Computed values

orthorhombic CuBiO₂ (Pma2) was studied in r2SCAN+D3(BJ) (remark: doubtful), where its hole mass (harmonic mean over directions) equals 2.070 m_e.

MgCu2F12 (P-4m2) (at 0.5 GPa) was studied in r2SCAN+rVV10, where its hole mass (harmonic mean over directions) equals 1.878 m_e.

Within mBJ, rhombohedral MgSe (R3m) is found to have a hole mass (harmonic mean over directions) of 0.772 m_e.

Within BLYP, rhombohedral ScGe₃O₆H₃ (R3m) (at p = 1.5 GPa) is found to have a hole mass (harmonic mean over directions) of 3.613 m_e.

Within TASK, trigonal Mg₃Cd₃Se₂Te₄ (P3m1) is found to have a hole mass (harmonic mean over directions) of 0.429 m_e.

Within r2SCAN+D3(BJ), hexagonal ordered GaSe₀.₇₅S₀.₂₅ (P6₃mc) (+2.4% [11̄00] uniaxial strain, lateral dimensions fixed) is found to have a hole mass (harmonic mean over directions) of 0.354 m_e, an energy relative to the unstrained cell of 4.158 meV/atom and a uniaxial stress, positive in tension of 2.446 GPa.

triclinic C₁₆H₁₂N₂O₈PtS₄ (P1̄) (at p = 4 GPa) was studied in LDA (remark: doubtful), where its hole mass (harmonic mean over directions) equals 6.982 m_e.

monoclinic Mg₄CdZnS₆ (P2/m) (at p = 4 GPa) was studied in PBEsol, where its hole mass (harmonic mean over directions) equals 0.708 m_e.

triclinic ZnGa₃AsTe₄ (P1) (at the lattice parameters of ZnIn₃AsTe₄) was studied in r2SCAN, where its hole mass (harmonic mean over directions) equals 0.254 m_e.

Within PBEsol, Ba4N2HCl (R-3m) is found to have a hole mass (harmonic mean over directions) of 1.346 m_e.

WZ AlAs (+1% strain applied along the [0001] axis) was studied in PBEsol+D3, where its hole mass (harmonic mean over directions) equals 0.286 m_e, its energy relative to the unstrained cell equals 1.009 meV/atom and its uniaxial stress, positive in tension equals 1.399 GPa.

tetragonal Li₂CdSiTe₄ (I4̄2m) was studied in LDA (remark: doubtful), where its hole mass (harmonic mean over directions) equals 0.359 m_e.

Within LDA+SOC, cubic Kr (Fm3̄m) (at p = 2 GPa) is found to have a hole mass (harmonic mean over directions) of 1.306 m_e.

Within rev-vdW-DF2, rhombohedral ZrTeBrI (R3m) is found to have a hole mass (harmonic mean over directions) of 1.149 m_e.

rhombohedral PbSrPBr (R3m) (+1.5% [11̄00] uniaxial strain, lateral dimensions fixed) was studied in r2SCAN, where its hole mass (harmonic mean over directions) equals 0.850 m_e.

Within LMBJ, monoclinic Ga₂S₃ (Cm) (remark: doubtful) is found to have a hole mass (harmonic mean over directions) of 1.390 m_e.